Mo at the Σ13 (31-40)[0001] symmetric tilt grain boundary in hcp Ru, one Ru atom replaced by solute per 0.83 nm² of GB, 0.9 Å from the boundary plane
functional: r2SCAN
remark: this method missed its lab check
energy of the segregated solute minus that of the solute on a substitutional site in bulk Ru: -0.16 eV